Simulation summary

Within DD-PBE0 on HSE06 geometries, the Si(Hf)–Al(Si) center in zircon-type hafnium orthosilicate (charge 0, spin 1/2, about C1 symmetry, nucleus: Al with 4 O at 1.73 to 1.87 Å, part of the defect, 1.87 Å from the atom with the most spin) (remark: a lower, rearranged state exists; the isotropic part lacks core polarization) is found to have an isotropic hyperfine parameter a for ²⁷Al of -12.6 MHz and an axial part b of the aluminum-27 hyperfine interaction (A∥ = A_iso + 2b) of 0.82 MHz.

C on O's site next to Zn on Al's site in alpha-Al2O3 in R-3c (charge -1, spin 1, about C1 symmetry, nucleus: Al with 5 O at 1.86 to 1.99 Å and 1 C at 1.94 Å, 1.94 Å from the atom with the most spin) was studied in PBEsol on HSE06 geometries (remark: the isotropic part lacks core polarization), where its isotropic hyperfine parameter a for ²⁷Al equals 29.5 MHz and its axial part b of the aluminum-27 hyperfine interaction (A∥ = A_iso + 2b) equals 4.89 MHz.

The Hf(Al)–Ge(Al) center in AlN (aluminum nitride) (charge -1, spin 1/2, about Cs symmetry, nucleus: Al with 4 N at 1.88 to 1.90 Å, 5.3 Å from the atom with the most spin, mean of 2 alike) was studied in r2SCAN on HSE06 geometries (remark: the isotropic part lacks core polarization), where its isotropic hyperfine parameter a for ²⁷Al equals 10.7 MHz and its axial part b of the aluminum-27 hyperfine interaction (A∥ = A_iso + 2b) equals 0.78 MHz.

The Ti(Si)–Al(Si) center in beta-silicon nitride in P63/m, no. 176 (charge 0, spin 1/2, about C1 symmetry, nucleus: Al with 4 N at 1.81 to 1.90 Å, part of the defect, 1.9 Å from the atom with the most spin) was studied in DD-PBE0 on HSE06 geometries (remark: the isotropic part lacks core polarization), where its isotropic hyperfine parameter a for ²⁷Al equals -19.5 MHz and its axial part b of the aluminum-27 hyperfine interaction (A∥ = A_iso + 2b) equals 0.46 MHz.